monoclinic HfO2 (P21/c), interstitial C, net spin 0 μB at charge 0 and 1 μB at charge -1, in a metastable form at charge -1 by HSE (remark: one charge is never the lowest (negative U); from an extrapolated curve; such barriers missed their lab check, and real ones can be far lower) → height of the crossing point above the initial-state minimum in the configuration coordinate diagram, electron capture at q = 0 0.04 eV, Eb (Marcus), electron capture, q = 0 0.04 eV